- triclinic Bi3La19Sr5S29 (space group P1, no. 1): r²SCAN computed energy gap 1.34 eV
- orthorhombic FeNi2O4 (space group Imma, no. 74): r²SCAN site magnetic moment (max.) 3.77 μB, magnetization 0.67 T, absolute spin polarisation at the Fermi level 100 %, energetic preference for ferromagnetism over the lowest-lying alternative ordering -194 meV per magnetic atom
- pyrochlore Pt2Lu2O7, temperature: 300: r²SCAN largest eigenvalue of κ_lat (r2SCAN, phonon BTE, T = 300 K) 14.99 W/m-K, r2SCAN-BTE orientationally averaged lattice thermal conductivity at 300 K in the isotopically pure limit 15.07 W/m-K, four-phonon (4ph) share of scattering among the phonons responsible for heat transport at 300 K from the Peierls–Boltzmann equation in r2SCAN 6.0 %, thermal-conductivity-weighted median phonon mean free path at 300 K from r2SCAN BTE calculations 212.9 nm, lattice thermal conductivity along the a axis at 300 K from the Boltzmann transport equation with r2SCAN 14.99 W/m-K, κ_ph(300 K) parallel to b from the Peierls–Boltzmann equation at the r²SCAN level 14.99 W/m-K
- hexagonal NaI (space group P63/mmc, no. 194): HSE06 computed energy gap 4.60 eV [experiment: NaI (phase not stated): band gap 5.9 eV (single crystal, direct)]
- ZnAl2SnN4 (space group I-4): r²SCAN computed energy gap 2.21 eV
- hexagonal Al4Ga2O9 (space group P63cm, no. 185): HSE06 computed energy gap 4.62 eV
- tetragonal Sc4AsS3 (space group I4/mmm, no. 139): r²SCAN mass density 3.95 g/cm3, E_hull (compound itself excluded from the hull) 9 meV per atom, cohesive energy E_c 5.47 eV/atom, density of states at the Fermi energy 0.45 per eV per atom
- hexagonal TaHfN2 (space group P63/mmc, no. 194): r²SCAN formation energy per atom -1.48 eV/atom
- tetragonal ZnCN2 (space group I-42d, no. 122): r²SCAN+rVV10 incompressibility 81 GPa
- tetragonal TlAg5Se (space group P4/nmm, no. 129): r²SCAN+rVV10 volume per atom 20.2 A^3/atom
- monoclinic PdCaO2 (space group C2/m, no. 12): a fit to the RPA's screening (on r²SCAN's bands) screening parameter 1.44 Å⁻¹
- CsAl3Si (space group Pnma): r²SCAN formation energy per atom 0.04 eV/atom
- tetragonal Sn2Cd2Ag4Nb5Li7 (space group P4/mmm, no. 123): a learned potential, harmonic, on a structure that the potential relaxed and DFT didn't wavenumber of the lowest-lying q = 0 optical phonon computed with an ML potential (negative for an unstable mode) 23 cm⁻¹, maximum phonon frequency at Γ from a machine-learned interatomic potential (no NAC) 372 cm⁻¹, lowest phonon frequency at cell-doubling wavevectors from a machine-learning potential (negative if imaginary) -28 cm⁻¹, MLIP minimum phonon frequency ω_min (negative if imaginary, otherwise 0) -28 cm⁻¹, upper limit of the phonon spectrum predicted by an ML potential 387 cm⁻¹
- tetragonal AlGaTc2Ge2 (space group P4mm, no. 99): r²SCAN incompressibility 187 GPa
- tetragonal ZnBaSbP (space group P4/nmm, no. 129): rev-vdW-DF2 volume per atom 26.0 A^3/atom
- LiPd3H4 (space group Cccm): r²SCAN computed energy gap 0.00 eV
- WMoAl2B2 (space group Amm2), (017) surface: r²SCAN surface energy γ 2.23 J/m2
- In2SnSe (space group I-42d): HSE06 volume per atom 33.1 A^3/atom
- tetragonal Au2NaK2 (space group P42/mnm, no. 136): r²SCAN ρ(300 K) 47.0 micro-ohm cm
- trigonal Mg2ErSeS2 (space group P-3m1, no. 164), (10-12) slab: r²SCAN surface energy γ 0.54 J/m2
- Sr2Pd (space group Pnma), (010) surface: r²SCAN work function φ 2.48 eV
- rhombohedral AlGaO3 (space group R-3, no. 148), temperature: 300: Boltzmann equation in PET-MAD, on a structure that the potential relaxed and DFT didn't fractional contribution of the wave-like channel to κ_ph at T = 300 K from the BTE using a machine-learning potential (MLP) 3.12 %, τ_4ph⁻¹/τ_tot⁻¹ for heat-carrying phonons at T = 300 K (machine-learned potential, Boltzmann equation) 3.4 %, thermal-conductivity-weighted median phonon mean free path at 300 K from the BTE with a machine-learning interatomic potential 51.9 nm, κ_ph(300 K) along a from Boltzmann transport with a machine-learned force field 14.41 W/m-K, lattice thermal conductivity along the b axis at 300 K from the Boltzmann transport equation with a machine-learning potential 14.41 W/m-K, c-axis phonon thermal conductivity κ_ph at T = 300 K (Boltzmann transport equation, MLFF) 16.76 W/m-K
- B1 MgO: r²SCAN mass density 3.60 g/cm3, E_hull (compound itself excluded from the hull) -1570 meV per atom, cohesive energy E_c 5.25 eV/atom [experiment: density 3.6 g/cm³ (periclase, 298 K), cohesive energy 1000 kJ/mol (enthalpy of atomization)]
- cubic AlF3 (space group Im-3, no. 204): r²SCAN ε_elec from r2SCAN 1.90